r²SCAN+rVV10 run on otherwise H-covered Si(001)-2×1, band of the antisymmetric Si-H stretch of SiH3 bonded to Ge (4 modes per cell) at the reacting site after the step Si2H6(g) → SiH3* + SiH3* (at the two atoms of one dimer (bare Ge and bare Ge)), 2.4 nm² cell (remark: not checked against measurements; this method's intensities are noisy on Si and Ge, and weak ones by twofold or more; the product may have lower forms) finished: integrated IR absorption intensity per cell, polarised along the surface normal = 8.6 km/mol
r²SCAN+rVV10 run on α-cristobalite SiO2(101) slab bearing 4.9 single silanols (≡Si-OH) per square nanometer of surface, band of the Hf-O stretch of OH bonded to Hf (mixed with the bend of OH bonded to Hf; the 2nd highest in wavenumber of 3 such; one mode per cell) at the reacting site before the step Hf-O-H* + ZrCl4 → Hf-O-ZrCl3* + HCl (earlier: HfCl4 binds at O-H and loses Cl as HCl, then H2O replaces the grafted group's Cl with OH, releasing HCl (three times)), simulation cell of 1.6 nm² (remark: not checked against measurements; less sure, as it couples to atoms that were held) finished: integrated IR absorption intensity per cell, polarised along the surface normal = 0.9 km/mol